According to HSE06, NiMgBr4 (C2/m, #12) (carriers: electrons) (remark: without spin-orbit coupling) has an in-plane averaged me* (HSE06) of 2.59 m_0.